Computed values

PdTiSi₂ (space group Pmc2₁), (010) surface plane, thickness t = 4.8 Å by DFT (LDA) -> electron affinity 4.61 eV
ordered Mg₀.₅Cd₀.₅Se (space group R3m), (112̄0) surface plane, thickness t = 4.3 Å by WC -> electron affinity 3.64 eV
GaSe (space group P-6m2), sheet, 4 layers by LDA+SOC -> electron affinity 4.47 eV [experimental value: GaSe (phase not stated): electron affinity 3.35 eV]
massicot (PbO), freestanding sheet, 1L nanosheet by HSE06+D3(BJ) -> electron affinity 1.73 eV
ordered CdS₀.₈Se₀.₂ (space group R3m), (112̄0) surface plane, thickness t = 8.5 Å by HSE06@PBE -> electron affinity 4.19 eV
Mg₃SSeTe (space group Imm2), (100) surface plane, thickness t = 10.7 Å by DFT-HSE06 -> electron affinity 3.10 eV
SiC, freestanding sheet by revTPSS -> electron affinity 2.41 eV
α-quartz SiO2 (space group P3221), (0001) surface, 7.3 Å film by DFT (LDA) -> electron affinity 4.61 eV [experimental value: SiO2 (amorphous): electron affinity 0.9 eV (298 K)]
BiSbSe₃ (space group R3m), freestanding sheet, 1L nanosheet by MS2 (remark: doubtful) -> electron affinity 4.85 eV
m-GaTe, freestanding sheet, number of layers: 2 by PBE+D3(BJ) -> electron affinity 3.67 eV
KCl, (110)-oriented slab, thickness ≈ 9 Å, Rb substituted for the outermost K by DFT-PBE -> electron affinity 1.33 eV
Li₃PSe₄ (space group I4̄2m), (100) surface plane, thickness t = 11.9 Å by DFT-HSE06 -> electron affinity 3.63 eV
ordered Mg₀.₅Zn₀.₅O (space group Pmmn), (010) surface plane, thickness t = 4.2 Å by HSE06@PBE -> electron affinity 2.73 eV
AlGaNAs (space group R3m), (112̄0) surface plane, thickness t = 5.3 Å by PW91 -> electron affinity 4.27 eV
MoW₂S₄Se₂, point defect Fe_W (next to 6 S) in a sheet, with 25% iron by LAK -> electron affinity 5.20 eV
alpha-PbO2-type SnO2 (space group Pbcn), (100) surface, 4.8 Å film by DFT-PBE -> electron affinity 6.52 eV [experimental value: SnO2 (phase not stated): electron affinity 4.3 eV (conduction band minimum relative to vacuum)]
β-Ge₃N₄ (space group P6₃/m), (0001) surface plane, thickness t = 7.8 Å by HSE06@PBE -> electron affinity 5.03 eV
Lu₂S₃ (space group R3̄c), (0001) surface plane, thickness t = 9.0 Å by HSE06@PBE -> electron affinity 4.22 eV
Ga8TeSe3S4, sheet by DFT-r2SCAN (remark: doubtful) -> electron affinity 3.49 eV
hexagonal diamond Sn (space group P6₃/mmc), (101̄1) surface plane, film thickness: 8.8 Å, termination: H by PBE+D3(BJ) -> electron affinity 4.00 eV
ordered In₀.₂Ga₀.₂Al₀.₆As (space group R3m), (112̄0) surface plane, thickness t = 8.2 Å by DFT-HSE06 -> electron affinity 3.85 eV
VF₄, freestanding sheet by DFT-r2SCAN -> electron affinity 6.93 eV
In₂SbBi, (112̄0)-oriented slab, ~7 Å slab cut parallel to {110} of the cubic parent structure, with As occupying the outermost Bi sites by DFT (LDA) -> electron affinity 4.62 eV
Mo₂WS₆, freestanding sheet by DFT-PBE -> electron affinity 4.07 eV
cubic BP, (110) surface plane, thickness t = 11.2 Å by r2SCAN+D3(BJ) -> electron affinity 5.27 eV
GeSb2SeTe3, sheet by DFT-PBEsol (remark: doubtful) -> electron affinity 4.78 eV
HfO2 (space group P42/nmc), (100) surface, 3.6 Å film by HSE06@PBE -> electron affinity 1.60 eV [experimental value: HfO2 (phase not stated): electron affinity 2.5 eV]
α-PtO₂ (space group P6₃mc), freestanding sheet, 1L nanosheet by HSE06@PBE -> electron affinity 4.95 eV
ordered Ga₀.₅Al₀.₅As (space group Pmn2₁), (100) surface plane, thickness t = 8.0 Å by SCAN -> electron affinity 4.06 eV
TiO2, (001) film, about 14 Å thick by SCAN -> electron affinity 3.83 eV
ordered In₀.₅Al₀.₅Sb₀.₅As₀.₅ (space group P3m1), (112̄0) surface plane, thickness t = 15.3 Å by r2SCAN+D3(BJ)-ATM -> electron affinity 4.08 eV
CrSiTe3, sheet by HSEsol (remark: doubtful: the k-points may have missed a band edge, or a crossing of bands) -> electron affinity 4.05 eV